Relaxed structures from a DFT study of Ga on B's site at the perfect screw dislocation in BN (F-43m)

They can include metastable forms and reference structures, such as a clean host or a free molecule. Learned potentials proposed many of the starting structures, and made any amorphous part.

The defect in the dipole's cell (B287GaN288, charge -1, net moment 1 μB), relaxed in r2SCAN:
576
Lattice="13.5706 -12.5353 1.2763 13.1723 12.5353 -1.2763 0 0 10.2107" pbc="T T T"
B 9.377 6.496 -0.488
N 9.379 8.04 -0.47
N 10.88 3.881 -0.356
N 16.786 6.024 -0.354
B 18.265 6.553 -0.427
N 15.319 3.924 -0.273
B 12.357 4.413 -0.313
B 16.79 4.462 -0.325
N 12.351 5.974 -0.338
B 13.825 6.512 -0.312
N 13.82 8.075 -0.287
B 10.858 8.568 -0.347
B 15.287 8.616 -0.279
N 10.862 10.119 -0.263
N 13.873 1.817 -0.158
B 15.332 2.358 -0.192
N 15.271 10.183 -0.2
B 12.311 10.666 -0.175
B 9.505 0.194 0.009
B 13.912 0.249 -0.021
B 2.744 0.28 0.024
N 8.151 -0.385 0.247
B 7.048 0.388 0.243
N 2.707 1.848 0.169
N 11.043 -2.401 0.253
B 4.157 2.396 0.25
N 4.157 3.949 0.338
N 19.892 -2.394 0.429
N 9.571 -4.481 0.46
B 19.922 -3.928 0.489
B 8.082 -1.857 0.484
N 7.129 1.864 0.503
N 21.99 3.936 0.529
B 5.636 4.474 0.453
B 21.971 2.403 0.566
B 7.13 6.533 0.593
B 21.377 -1.921 0.715
B 6.574 -3.897 0.77
N 6.572 -2.333 0.817
N 20.473 1.869 0.815
B 8.649 2.331 0.789
N 8.64 3.89 0.759
B 19.008 4.473 0.831
N 10.125 5.964 0.837
N 19.011 6.03 0.804
N 5.088 -4.419 0.869
N 21.268 -0.496 0.857
N 17.531 3.948 0.942
B 10.13 4.408 0.86
B 11.606 6.491 0.915
B 16.043 6.538 0.943
N 11.607 8.046 0.942
B 20.289 0.369 1.033
B 17.533 2.387 1.034
N 13.104 3.898 0.996
B 14.575 4.436 0.993
N 14.569 6 0.965
N 16.036 8.103 0.965
B 13.074 8.588 1
B 3.554 -1.81 1.083
N 11.66 1.793 1.077
N 16.075 1.844 1.108
B 13.121 2.333 1.077
N 13.065 10.151 1.08
B 14.516 10.699 1.119
N 25.857 -0.304 1.24
Ga 22.818 0.229 1.248
B 16.102 0.275 1.249
N 10.287 -0.32 1.342
N 14.659 -0.269 1.294
N 3.502 -0.237 1.253
N 18.972 -0.22 1.294
B 0.548 0.247 1.292
B 11.715 0.221 1.263
B 4.923 0.323 1.332
B 14.7 -1.836 1.426
N 11.845 -10.751 1.49
B 13.308 -10.205 1.486
B 13.261 -3.939 1.549
N 13.245 -2.377 1.466
N 17.665 -2.343 1.536
B 10.296 -1.879 1.526
N 4.906 1.878 1.523
N 13.296 -8.633 1.563
B 14.765 -8.096 1.563
N 14.759 -6.532 1.587
B 11.797 -6.031 1.638
B 16.231 -5.997 1.607
N 11.792 -4.474 1.607
N 16.221 -4.437 1.582
B 17.696 -3.907 1.618
B 19.13 -1.811 1.559
B 10.323 -8.11 1.703
N 10.316 -6.554 1.718
N 19.209 -6.514 1.749
N 8.834 -2.417 1.705
N 22.756 2 1.728
B 6.365 2.411 1.705
B 8.826 -3.947 1.779
N 6.387 3.944 1.778
N 20.699 -4.453 1.856
B 7.885 4.439 1.946
B 21.239 4.464 1.912
N 7.885 5.99 1.939
B 7.325 -5.993 1.959
N 7.327 -4.438 1.964
B 22.205 -3.95 2.034
N 22.217 -2.421 2.093
N 19.751 3.956 2.068
B 9.377 6.498 2.064
B 18.265 6.556 2.126
N 9.382 8.042 2.083
B 4.338 -3.899 2.202
B 5.788 -1.794 2.249
N 9.427 1.776 2.226
B 19.734 2.403 2.165
N 10.88 3.881 2.196
B 12.357 4.413 2.239
B 16.789 4.463 2.23
N 12.352 5.973 2.214
N 16.786 6.026 2.199
B 13.825 6.512 2.241
B 10.865 8.559 2.212
N 4.321 -2.327 2.281
B 23.701 -1.902 2.319
N 18.268 1.873 2.318
B 10.896 2.313 2.278
N 15.318 3.925 2.28
N 13.821 8.075 2.266
B 15.289 8.616 2.274
N 10.875 10.097 2.306
N 13.872 1.817 2.395
B 15.331 2.359 2.363
N 15.273 10.183 2.352
B 12.322 10.664 2.386
N 1.31 -0.267 2.528
N 5.698 -0.205 2.531
B 13.91 0.249 2.533
B 18.269 0.3 2.514
N 23.78 -0.377 2.636
N 12.469 -0.294 2.581
N 16.836 -0.243 2.575
B 9.505 0.194 2.562
B 25.132 0.211 2.602
B 2.745 0.281 2.575
N 14.072 -10.717 2.714
B 15.525 -10.172 2.746
N 15.45 -2.355 2.746
B 12.497 -1.859 2.721
B 16.906 -1.815 2.737
N 2.709 1.849 2.721
N 15.514 -8.607 2.828
N 14.007 -4.453 2.836
B 15.474 -3.918 2.826
N 11.043 -2.4 2.806
N 8.151 -0.384 2.799
B 7.048 0.389 2.795
B 4.158 2.397 2.802
B 11.083 -10.163 2.882
N 11.088 -8.612 2.925
B 12.554 -8.102 2.874
B 16.982 -8.067 2.879
N 12.546 -6.543 2.893
N 16.98 -6.511 2.906
B 14.016 -6.013 2.864
B 11.048 -3.954 2.895
N 4.159 3.951 2.891
B 9.569 -6.025 3.043
B 18.461 -5.981 2.977
N 9.571 -4.478 3.013
N 18.454 -4.425 2.952
B 19.946 -3.895 3.043
N 19.935 -2.336 2.98
B 8.083 -1.857 3.036
B 5.637 4.477 3.005
N 7.129 1.865 3.056
B 22.002 2.387 3.103
N 21.995 3.946 3.117
B 7.131 6.538 3.144
N 8.076 -6.522 3.174
B 6.574 -3.895 3.323
B 21.463 -1.835 3.29
B 8.649 2.331 3.341
N 8.641 3.891 3.311
N 5.088 -4.417 3.421
N 6.572 -2.332 3.37
N 20.49 1.896 3.38
B 10.131 4.408 3.412
B 19.006 4.485 3.386
N 10.125 5.963 3.39
N 19.009 6.039 3.358
N 21.555 -0.375 3.488
N 13.104 3.898 3.549
N 17.529 3.953 3.496
B 14.575 4.437 3.546
N 14.569 6 3.518
B 11.608 6.488 3.469
B 16.043 6.539 3.496
N 11.61 8.04 3.497
N 16.037 8.104 3.518
B 3.556 -1.81 3.635
N 11.66 1.794 3.63
B 13.12 2.333 3.631
B 17.533 2.39 3.588
B 13.077 8.585 3.554
N 13.071 10.149 3.635
N 16.073 1.846 3.663
B 14.521 10.698 3.673
N 14.655 -0.268 3.85
N 25.894 -0.296 3.818
N 3.503 -0.236 3.805
N 19.022 -0.228 3.825
B 11.715 0.222 3.817
B 16.096 0.276 3.805
B 20.418 0.39 3.809
N 10.288 -0.32 3.895
B 22.89 0.169 3.855
B 0.566 0.25 3.856
B 4.924 0.323 3.884
N 11.863 -10.73 4.05
B 13.317 -10.195 4.038
N 13.245 -2.376 4.02
B 14.699 -1.835 3.98
N 13.302 -8.626 4.116
B 14.768 -8.091 4.116
N 14.762 -6.528 4.14
N 16.225 -4.433 4.134
B 13.261 -3.938 4.102
N 17.675 -2.336 4.086
B 10.296 -1.878 4.08
B 19.144 -1.789 4.098
N 4.907 1.879 4.076
B 11.798 -6.028 4.193
B 16.235 -5.992 4.16
N 11.793 -4.471 4.161
B 17.703 -3.898 4.17
N 22.796 1.793 4.197
B 10.32 -8.1 4.269
N 10.318 -6.547 4.275
N 19.211 -6.509 4.302
B 8.826 -3.945 4.333
N 8.835 -2.415 4.258
B 6.365 2.411 4.257
N 6.387 3.945 4.33
N 20.703 -4.445 4.407
B 7.325 -5.987 4.517
N 7.327 -4.433 4.518
B 7.885 4.439 4.498
B 21.25 4.466 4.457
N 7.885 5.991 4.491
B 22.205 -3.947 4.586
N 22.221 -2.424 4.649
N 19.75 3.977 4.619
B 9.378 6.497 4.616
N 9.383 8.04 4.634
B 19.751 2.438 4.689
N 10.88 3.88 4.748
B 18.264 6.558 4.681
B 4.339 -3.898 4.755
N 4.322 -2.327 4.834
B 23.681 -1.892 4.85
B 5.788 -1.793 4.802
N 9.427 1.776 4.778
B 10.896 2.313 4.83
N 15.318 3.926 4.834
B 12.357 4.412 4.792
B 16.789 4.465 4.782
N 12.353 5.971 4.767
N 16.786 6.027 4.753
B 13.826 6.511 4.794
N 13.823 8.073 4.819
B 10.861 8.564 4.755
B 15.29 8.615 4.827
N 10.866 10.115 4.841
N 13.872 1.818 4.949
N 18.276 1.878 4.862
B 15.331 2.36 4.916
N 15.275 10.182 4.906
B 12.316 10.666 4.93
B 18.28 0.301 5.043
N 1.32 -0.267 5.086
N 12.469 -0.293 5.135
N 23.685 -0.327 5.062
N 5.699 -0.205 5.084
N 16.844 -0.241 5.121
B 9.505 0.194 5.115
B 13.91 0.25 5.087
B 25.103 0.218 5.126
B 2.75 0.282 5.131
N 14.081 -10.712 5.268
B 15.529 -10.169 5.299
N 15.454 -2.353 5.298
B 12.498 -1.858 5.274
B 16.914 -1.81 5.286
B 7.048 0.389 5.347
N 2.711 1.85 5.275
B 11.086 -10.217 5.407
N 15.517 -8.605 5.381
B 12.549 -8.113 5.426
B 16.984 -8.065 5.432
N 12.543 -6.549 5.446
B 14.016 -6.015 5.417
N 14.008 -4.453 5.389
B 11.048 -3.953 5.449
B 15.478 -3.916 5.378
N 11.044 -2.399 5.36
N 8.152 -0.384 5.353
B 4.159 2.398 5.356
N 4.159 3.951 5.443
N 11.076 -8.639 5.477
N 16.982 -6.508 5.458
B 18.463 -5.979 5.529
N 18.458 -4.421 5.504
N 19.944 -2.335 5.536
B 9.57 -6.022 5.598
N 9.572 -4.476 5.568
B 19.949 -3.892 5.595
B 8.083 -1.856 5.59
N 7.129 1.865 5.608
B 22.015 2.345 5.624
N 22.011 3.915 5.644
B 5.637 4.476 5.558
N 8.077 -6.516 5.731
B 7.131 6.535 5.696
B 6.574 -3.894 5.878
N 6.572 -2.331 5.924
B 21.466 -1.841 5.857
B 20.426 0.402 5.895
N 20.507 1.92 5.906
B 8.649 2.331 5.894
N 8.64 3.89 5.864
B 19.01 4.482 5.936
N 10.125 5.961 5.941
N 19.009 6.038 5.914
N 5.088 -4.416 5.975
N 17.531 3.952 6.048
B 10.13 4.407 5.965
B 11.607 6.488 6.019
B 16.042 6.539 6.05
N 11.608 8.04 6.043
N 21.546 -0.391 6.115
B 17.539 2.389 6.131
N 13.104 3.898 6.102
B 14.575 4.437 6.099
N 14.569 6.001 6.071
N 16.037 8.104 6.072
B 13.075 8.585 6.103
B 3.557 -1.81 6.189
N 11.659 1.794 6.183
N 16.078 1.846 6.215
B 13.12 2.333 6.184
N 13.068 10.148 6.182
B 14.52 10.697 6.223
N 25.869 -0.3 6.349
N 10.287 -0.32 6.448
N 14.662 -0.267 6.403
N 3.506 -0.237 6.358
N 19.059 -0.206 6.359
B 0.558 0.249 6.399
B 11.714 0.222 6.37
B 22.881 0.176 6.366
B 4.926 0.323 6.437
B 16.108 0.277 6.354
B 14.703 -1.834 6.532
N 11.866 -10.739 6.595
B 13.318 -10.199 6.588
N 13.247 -2.376 6.573
N 17.684 -2.329 6.636
B 10.296 -1.878 6.633
B 19.158 -1.776 6.644
N 4.907 1.878 6.629
N 13.301 -8.63 6.668
B 14.768 -8.092 6.668
N 14.762 -6.529 6.693
B 11.797 -6.033 6.745
B 16.236 -5.992 6.712
N 11.793 -4.473 6.713
N 16.228 -4.431 6.686
B 13.262 -3.938 6.654
B 17.707 -3.895 6.721
N 22.801 1.78 6.733
B 10.323 -8.117 6.812
N 10.319 -6.555 6.825
N 8.834 -2.415 6.812
B 6.365 2.41 6.81
N 19.211 -6.511 6.854
B 8.826 -3.945 6.887
N 6.387 3.943 6.883
N 20.703 -4.45 6.959
B 21.254 4.443 7.001
N 7.884 5.986 7.043
B 7.327 -5.99 7.068
N 7.327 -4.434 7.073
B 22.205 -3.957 7.138
B 7.884 4.437 7.05
N 22.221 -2.435 7.201
B 19.761 2.404 7.228
N 19.757 3.955 7.17
B 9.377 6.492 7.168
B 18.265 6.556 7.232
N 9.379 8.032 7.186
B 4.339 -3.898 7.309
N 9.427 1.777 7.331
N 10.879 3.881 7.302
B 12.356 4.413 7.345
B 16.789 4.463 7.333
N 12.351 5.974 7.32
N 16.785 6.026 7.305
B 13.825 6.512 7.347
B 10.861 8.556 7.301
N 4.321 -2.327 7.388
B 23.681 -1.901 7.383
B 5.788 -1.793 7.356
N 18.286 1.874 7.41
B 10.896 2.313 7.383
N 15.318 3.925 7.386
N 13.82 8.074 7.371
B 15.288 8.615 7.38
N 10.866 10.093 7.377
N 13.873 1.818 7.501
B 15.332 2.36 7.466
N 15.272 10.182 7.458
B 12.317 10.66 7.475
N 1.316 -0.268 7.631
N 23.69 -0.339 7.555
N 5.699 -0.205 7.638
B 13.912 0.249 7.638
B 18.312 0.315 7.575
N 12.47 -0.293 7.687
N 16.867 -0.24 7.671
B 9.505 0.194 7.668
B 25.107 0.211 7.657
B 2.748 0.281 7.68
N 14.079 -10.716 7.819
N 15.458 -2.352 7.849
B 12.498 -1.859 7.826
B 16.921 -1.809 7.836
N 2.709 1.848 7.827
B 11.089 -10.225 7.949
B 15.529 -10.171 7.851
N 15.515 -8.607 7.933
N 14.008 -4.454 7.941
B 15.478 -3.916 7.929
N 11.043 -2.4 7.912
N 8.151 -0.384 7.905
B 7.048 0.389 7.901
B 4.157 2.396 7.908
N 11.076 -8.647 8.027
B 12.548 -8.117 7.978
B 16.983 -8.067 7.984
N 12.542 -6.552 7.998
N 16.98 -6.51 8.011
B 14.015 -6.017 7.969
B 11.048 -3.956 8.001
N 4.157 3.949 7.996
B 9.57 -6.031 8.147
B 18.461 -5.983 8.081
N 9.572 -4.481 8.119
N 18.456 -4.425 8.057
B 19.946 -3.902 8.147
N 19.944 -2.345 8.094
B 8.083 -1.856 8.142
B 5.635 4.473 8.11
N 7.129 1.865 8.161
B 22.019 2.32 8.173
N 22.008 3.896 8.194
B 7.128 6.528 8.248
N 8.08 -6.531 8.278
B 6.574 -3.895 8.429
B 21.457 -1.869 8.401
B 8.649 2.331 8.447
N 8.64 3.89 8.417
N 5.088 -4.417 8.528
N 6.572 -2.332 8.476
N 20.506 1.86 8.454
B 10.13 4.407 8.518
B 19.01 4.474 8.483
N 10.124 5.963 8.496
N 19.01 6.031 8.463
N 21.543 -0.397 8.608
N 17.531 3.948 8.598
N 14.569 6.001 8.624
B 11.606 6.491 8.574
B 16.042 6.538 8.602
N 11.605 8.046 8.599
N 16.036 8.103 8.624
B 3.555 -1.81 8.742
B 20.433 0.372 8.666
N 11.66 1.794 8.735
B 13.12 2.333 8.736
B 17.536 2.388 8.681
N 13.104 3.899 8.655
B 14.575 4.437 8.651
B 13.073 8.587 8.657
N 13.064 10.15 8.735
B 22.906 0.147 8.846
N 16.077 1.845 8.764
B 14.515 10.698 8.776
N 25.883 -0.304 8.884
N 3.502 -0.237 8.911
N 19.074 -0.221 8.947
B 0.561 0.246 8.944
B 11.715 0.222 8.922
B 16.108 0.276 8.901
N 10.287 -0.32 9
N 14.662 -0.268 8.95
B 4.923 0.322 8.99
N 11.865 -10.746 9.142
B 13.316 -10.202 9.139
N 13.246 -2.377 9.124
B 14.703 -1.835 9.083
N 13.298 -8.633 9.22
B 14.765 -8.095 9.221
N 14.759 -6.532 9.245
N 16.224 -4.434 9.238
B 13.261 -3.94 9.206
N 17.679 -2.336 9.189
B 10.296 -1.879 9.185
B 19.153 -1.811 9.215
N 4.906 1.877 9.182
B 11.795 -6.036 9.297
B 16.233 -5.996 9.265
N 11.792 -4.476 9.265
B 17.701 -3.904 9.273
N 22.81 1.761 9.284
B 10.321 -8.126 9.362
N 10.317 -6.561 9.377
N 19.207 -6.516 9.406
B 8.826 -3.947 9.437
N 8.834 -2.417 9.363
B 6.365 2.41 9.363
N 6.386 3.943 9.436
N 20.695 -4.463 9.512
B 21.244 4.454 9.545
B 7.326 -5.993 9.615
N 7.327 -4.437 9.622
B 7.884 4.437 9.604
N 7.884 5.988 9.598
B 22.196 -3.967 9.687
N 22.198 -2.449 9.743
N 19.754 3.948 9.717
B 19.736 2.403 9.792
B 4.338 -3.899 9.861
N 4.32 -2.327 9.94
B 23.686 -1.925 9.912
B 5.788 -1.794 9.908
N 9.427 1.776 9.884
B 10.896 2.313 9.936
N 23.739 -0.418 9.982
N 18.272 1.871 9.963
B 18.273 0.308 10.144
N 1.309 -0.269 10.185
N 12.47 -0.294 10.238
N 5.698 -0.205 10.19
N 16.847 -0.244 10.217
B 25.111 0.19 10.188
N 14.074 -10.718 10.372
B 15.525 -10.172 10.405
N 15.453 -2.355 10.401
B 12.498 -1.859 10.378
B 16.911 -1.816 10.389
B 11.086 -10.23 10.503
N 15.513 -8.609 10.486
B 12.546 -8.119 10.531
B 16.98 -8.071 10.537
B 14.013 -6.018 10.522
N 14.006 -4.456 10.493
B 15.475 -3.919 10.483
N 11.072 -8.649 10.58
N 12.541 -6.553 10.551
N 16.976 -6.516 10.563
B 18.454 -5.991 10.635
N 18.442 -4.442 10.611
B 11.047 -3.956 10.552
B 9.569 -6.029 10.697
N 8.076 -6.528 10.824
